Simulation summary

amorphous SiO2 surface bearing 4.1 OH groups per nm², MoOCl4 adsorbed, 1.45 nm² supercell | transition-state theory on optB88-vdW//r2SCAN+rVV10 (remark: not checked against measurements; one patch of a glass that a learned potential made; the slab has a lower form) | Arrhenius activation energy of molecular desorption at 250 °C: 0.85 eV | log10 of the first-order rate constant for molecular desorption in s⁻¹ at 150 °C: 7.3 | log10 of the first-order rate constant for molecular desorption in s⁻¹ at 250 °C: 9.3 | log10 of the first-order rate constant for molecular desorption in s⁻¹ at 350 °C: 10.6 | log10 of the first-order rate constant for molecular desorption in s⁻¹ at 450 °C: 11.5
Cl atom elimination from IrCl3Br upon gas-phase electron capture to leave the IrCl2Br⁻ anion | CCSD(T)//ωB97X-D3(BJ) (remark: not checked against measurements; a ground state's spin is unsure) | Eth (thermochemical, 0 K): -1.34 eV
O_i close to the Si(110)–SiO2 boundary, 0.3 Å into Si from interface 1, 3 Si bonds at q = +2, 2 Si bonds at q = 0 | r²SCAN (remark: one site in one model; one charge is only metastable; its depth differs with its charge; the same calculation in HSE06 missed its lab check) | Fermi energy relative to the Si VBM at which charge states +2 and +1 are equally stable: -0.19 eV | Fermi energy relative to the Si VBM at which charge states +2 and 0 are equally stable: -0.94 eV | Fermi energy relative to the Si VBM at which charge states +1 and 0 are equally stable: -1.68 eV
3C-silicon carbide, point defect C_Si, 3C polytype, charge 0, Td symmetry, local vibrational mode: the highest of 2, mostly of atoms other than the defect's C, in a phonon gap | PBEsol at r2SCAN's lattice (remark: its lab check passed, but had no case like this) | harmonic wavenumber: 716 cm-1
adsorbate-free Mo(110), Si atom (bonded to N and 3 C) of intact adsorbed SiMe3(NMe2), surface coverage 0.89 nm⁻² | r2SCAN ΔSCF on r2SCAN+rVV10 geometries (remark: not checked against measurements; at best metastable, as a reacted form is lower; the hole is probably overscreened in this small cell) | core-level Si 2p3/2 binding-energy shift (relative to Si bonded to N and 3 C in gaseous SiMe3(NMe2), after adding the adsorbate-free surface's work function): 0.24 eV | final-state (screening) part of the Si 2p3/2 shift (relative to Si bonded to N and 3 C in gaseous SiMe3(NMe2), after adding the adsorbate-free surface's work function): -1.86 eV
underdense amorphous InGaZnO4 of density 5.24 g/cm³, In atom (with a share of the trapped electrons; neighbours O at 2.14, 2.22 and 2.27 Å; nearest metal Zn at 2.80 Å; 3.99 Å from the defect) at interstitial H (charge -1; as a hydroxyl; nearest metals Ga at 2.3 Å, Zn at 2.6 Å, Ga at 2.7 Å, Ga at 3.0 Å and In at 3.6 Å) | HSE06 ΔSCF on r2SCAN geometries (remark: not checked against measurements; a learned potential made the glass; metals trap two of the electrons, and in HSE06 such forms are almost never as stable as charge +1; without the cell's charged background, about 0.2 eV higher per unit of positive charge) | In 3d core-level shift (CLS) from the mean In binding energy in the pristine film: -0.23 eV
SiO2 on Si0.75Ge0.25(001) biaxially strained to the Si lattice constant, Ge atom (bonded to 3 Si at 2.38 to 2.39 Å and 1 Ge at 2.43 Å; 7.7 Å into the Si0.75Ge0.25 from the interface) in a stack | HSE06 ΔSCF (remark: atoms' shifts narrowly missed their lab check; one small model of the interface; the alloy is an ordered stand-in) | Ge 2p CLS vs. mean BE inside Si0.75Ge0.25: 0.00 eV
gas-phase reaction Zn(acac)2(OH2) → Zn(acac)2 + H2O, acac: acetylacetonato | r2SCAN-D4//PBE0-D3(BJ) (remark: not checked against measurements; a ligand is only loosely held) | bond dissociation enthalpy at 298 K: 24.3 kJ/mol
gas-phase reaction HfF4(AsH3) → HfF4 + AsH3 | PBE0-D3(BJ) | Hf-As bond length to the leaving ligand in the reactant: 3.067 Å | overall Wiberg-Mayer bond order between the leaving ligand and the rest of the complex: 0.27 | relaxed force constant of the bond that breaks: 29 N/m | total Bader charge of the departing ligand in the reactant complex: 0.09 e | De to unrelaxed fragments: 53 kJ/mol
amorphous HfO2 surface bearing 6.7 OH groups per nm², reaction O-[C6H11]* + MoCl5 → O-MoCl4* + [C6H11]Cl at a full inhibitor layer of 3-hexyne (bound by hexyne + H* → C6H11*; 2.5 per nm²), less one molecule per cell,, supercell area 1.19 nm², p_gas = 10 Pa | transition-state theory on r2SCAN+rVV10 (remark: not checked against measurements; one patch of a glass that a learned potential made; with estimated vibrations) | log10 of the prefactor of the reaction from the adsorbed state in s⁻¹ at 400 °C: 12.9 | lg(k/s⁻¹) for the reaction starting from the adsorbed state, 400 °C: -2.7
Si-doped polar orthorhombic HfO2 (Pca2₁) with Si on 6.25% of cation sites, (111) film, in-plane biaxial strain 0%, a single quasi-random Hf30Si2O64 configuration, best (lowest) unconstrained path found for reversing P in 32 f.u. | r²SCAN (remark: not checked against measurements) | polarisation switching barrier: 16.8 meV per formula unit
aqueous SiH(NH2)2-NHSiH3 + OH⁻ reaction (Si–N cleavage, cluster model of hydrogen-rich nitride or polysilazane), 3 additional explicit water molecules, 1 M etchant, associative pathway, not the lowest path found | PBE0-D3(BJ)/SMD//B3LYP-D4 (remark: this method missed its lab check; ωB97M-V's Si-N barriers are far below those from measured etch rates) | Gibbs energy of activation at 25 °C taken as the largest increase from the reactants or any preceding minimum: 56.3 kJ/mol
β-gallium oxide (C2/m), H_i-H_i, charge 0, atom: O with 3 Ga at 1.83 to 1.94 Å, 1.9 Å from the defect | PBEsol ΔSCF on r2SCAN geometries (remark: such values missed their lab check) | O 1s core-level shift relative to the same site in the perfect crystal: -0.09 eV | O 1s core-level binding energy shift relative to the average over O sites in the perfect crystal: -0.31 eV
MoOBr* dissociation to MoBr* + O* over O-precovered (12.1 nm⁻²), Si-terminated tetragonal MoSi2(112), surface cell area 1.24 nm² | rev-vdW-DF2 (remark: this method missed its lab check on clean surfaces' barriers; the layer has a lower arrangement that the search missed; the barrier may be too high, as the path starts above the reactants' lowest state; the surface itself rearranges; the layer rearranges into a higher form than its reference, and a lower one may exist; may include a further rebuilding of the surface) | difference in gas-referenced transition-state energy between the covered and clean surfaces (covered − clean): 3.13 eV
TiSi2(001) (Strukturbericht C54, clean surface), surface Ti atom (bonded to 2 H and 8 Si, and to B of the adsorbate; 0.1 Å above the adsorbate-free surface's top heavy atom) beside reacted B2H6 (rearranged), surface coverage 0.64 nm⁻² | r2SCAN ΔSCF on r2SCAN+rVV10 geometries (remark: its lab check passed, but had no case like this; the thin slab distorts; the surface is metastable, as it has a lower form; its calibration, in a metal, may not carry over; other products may be lower) | Ti 2p3/2 BE (vs. EF, one-point calibration to experiment): 454.13 eV
gaseous Mo(EtCp)(CO)2, name: dicarbonyl(ethylcyclopentadienyl)molybdenum | r2SCAN-D4//ωB97X-D3(BJ) (remark: not checked against measurements; a ground state's spin is unsure) | adiabatic IP (cation undergoes rearrangement): 6.82 eV
reaction Ir(C2H4)2(acac)(g) + 5/2 H2(g) → Ir(s) + 2 C2H4(g) + 2 CO(g) + 3 CH4(g), acac: acetylacetonate | CCSD(T) with measured sublimation enthalpies | reaction enthalpy at 298 K: -0.99 eV
amorphous In-Ga-Zn oxide (In:Ga:Zn = 1:1:4), In atom (bonded to 5 O; to 6 O without the defect; 3.31 Å from the defect) at interstitial H (charge -1; as H on metal; nearest metals Zn at 1.6 Å, Zn at 1.8 Å, In at 2.9 Å, Zn at 3.0 Å and In at 3.3 Å) | HSE06 on r2SCAN geometries (remark: such values missed their lab check, which had only other elements; a learned potential made the glass; usually not the lowest form at this charge) | ¹¹⁵In quadrupole coupling C_Q (eQV_zz/h): 263 MHz
amorphous In-Ga oxide (In:Ga = 1:1), O atom (bonded to 3 Ga; 2.82 Å from the defect) at an O vacancy holding two H (charge +2; as one H on metal and a hydroxyl; the missing O was bonded to 1 In and 2 Ga; nearest metals Ga at 1.6 Å, In at 2.1 Å, Ga at 2.7 Å, Ga at 3.0 Å and In at 3.2 Å) | r²SCAN (remark: such values missed their lab check; a learned potential made the glass) | ¹⁷O quadrupolar coupling constant C_Q: 6.19 MHz | EFG asymmetry parameter η: 0.48
H-covered Ge(001)-2×1, reaction H* + H* → H2(g) (recombinative desorption) at neighbouring atoms of two dimers in one row (Ge-H and Ge-H), 2.56 nm² cell | transition-state theory on RPBE//r2SCAN+rVV10 (remark: r2SCAN+rVV10 missed its lab check on barriers) | log k (base 10, s⁻¹), 300 °C: 1.3 | log k (base 10, s⁻¹), 400 °C: 3.1 | log k (base 10, s⁻¹), 500 °C: 4.4
the gas-phase ion-pair formation e⁻ + Ge(NMe2)2 → Ge(NMe2)⁺ + NMe2⁻ + e⁻ | PBE0-D3(BJ)//ωB97X-D3(BJ) (remark: not checked against measurements) | Eth (thermochemical, 0 K): 8.87 eV
Cl-adsorbed Ag(111) (θ = 4.6 Cl/nm², initially adsorbate-free surface), removal of one surface atom as Ag(g), 0.86 nm² surface cell | rev-vdW-DF2//r2SCAN+rVV10 (remark: not checked against measurements; an upper bound) | E_rem, lowest value among the sites found, any ligands sourced from the surface: 3.07 eV
precursor complex in the gas-phase ligand metathesis of RuCl4 with SiH3N(CH3)2 yielding Ru(N(CH3)2)Cl3 and SiH3Cl, in the singlet electronic state | ωB97X-D3(BJ) (remark: a ground state's spin is unsure) | entropy relative to the separated reactants at 298 K and 1 bar: -189.1 J/(mol K)
the hcp Ru(0001) / 15 atomic planes of Ta-terminated rock-salt TaN(111) / hcp Ru(0001) junction, listed from the bottom up, matched at 4:3:4 surface cells, strained by up to 0.3%, each crystal's close-packed rows turned from the last one's by 30° then 30° | r²SCAN (remark: an idealized interface; a lower structure may exist) | Bader charge per area on the lower Ru (positive = electron loss): -5.9 e/nm² | σ_Bader(TaN): 11.7 e/nm² | upper ruthenium net Bader charge per unit area: -5.8 e/nm²
clean Si(001)-2×1, band of the symmetric Si-Cl stretch of Cl bonded to Si (mixed with the motion of the slab's own bonds; Si-Si stretch of Si bonded to three Cl and Si; one mode per cell) at the reacting site after the step SiHCl3(g) → SiCl3* + H* (at the two atoms of one dimer (bare Si and bare Si)), 2.4 nm² cell | r2SCAN+rVV10 (remark: the product may have lower forms; less sure, as it couples to atoms that were held) | share of the assigned vibration in the band: 32 %
technetium–cesium neutral-atom pair in isolation, lowest state found, E(AB) − E(A) − E(B) | scalar-relativistic PBE0 (remark: not checked against measurements) | E_int at R = 2.4 Å: 0.088 eV | E_int at R = 2.6 Å: -0.273 eV
gaseous Mo(C4H6), name: (butadiene)molybdenum | PBE0-D3(BJ)//ωB97X-D3(BJ) (remark: not checked against measurements; a ground state's spin is unsure) | VIE: 5.94 eV | IE_ad: 5.69 eV | vertical electron affinity EA_v: 0.63 eV | adiabatic electron affinity: 0.66 eV | first VDE of the corresponding monoanion: 0.76 eV
AlIr (Pm-3m), Ir–Al vacancy pair | PBEsol + transition-state theory with r2SCAN vibrations (remark: the same calculation in r2SCAN missed its lab check on diffusion in compounds; a lower path may exist) | log₁₀ of the defect's own diffusivity (cm²/s, not multiplied by defect concentration) at 300 °C: -24.9
the intermediate in the aqueous cleavage of the Si-Si bond of Si(OH)3-SiH3 (a cluster model of silicon) by HF2⁻, 2 further explicit waters, etchant at 1 mol/L, associative path; at this point: adduct | ωB97M-V/SMD//B3LYP-D4 | Si–Si(leaving group) Wiberg bond index: 0.86 | intrinsic atomic orbital partial charge on the central silicon atom: 1.57 e | IAO atomic charge on the departing Si atom: 0.24 e | WBI(Si–F, new bond): 0.43
gas-phase ion-pair formation e⁻ + Ru(allyl)Cl(CO) → RuCl(CO)⁻ + allyl⁺ + e⁻ | PBE0-D3(BJ)//ωB97X-D3(BJ) (remark: not checked against measurements) | Eth (thermochemical, 0 K): 8.92 eV
amorphous Si2N2O with 1.7 NH2, 3.4 OH and 3.4 NH per nm², etch step (*NH)2(*O)Si(OH) + HF(g) + NH3(g) → (*NH)2(*O)SiF + H2O(g) + NH3(g) (HF replacing OH, with NH3 as the proton's relay), at the Si that starts bonded to O at 1.62, O at 1.66, N at 1.70 and N at 1.73 Å, whose 1.62 Å bond breaks, 1.18 nm² cell | HSE06-D3(BJ)//r2SCAN+rVV10 (remark: its edge-sharing tetrahedra may be unusually reactive; one patch of a glass that a learned potential made; one site of one small amorphous model; the surface is metastable, as it has a lower form) | calculated gap between the highest occupied and lowest unoccupied levels of the thin slab, surface states included, after the step and loss of any gaseous product: 5.19 eV | top of the slab's occupied states relative to vacuum at the end of the step, with any evolved gas removed: -6.20 eV | vacuum-aligned lowest unoccupied level of the product slab, free of gaseous products: -1.01 eV
NH2/NH-terminated β-Si3N4(0001) with 6.0 NH2 nm⁻² and 6.0 NH nm⁻², F atom (in F4H2MoN; bonded to Mo) of the adsorbed product of the step N-MoF5* + NH3 → N-MoF4(NH2)* + HF (earlier: MoF6 binds at N-H and loses F as HF), surface coverage 0.67 nm⁻² | HSE06 ΔSCF on r2SCAN+rVV10 geometries (remark: not checked against measurements; the product may have lower forms; less sure, as electrons probably drifted into a level that the hole pulls down) | F 1s core-level shift (CLS) from the line of F bound to Mo in gas-phase MoF6: -6.32 eV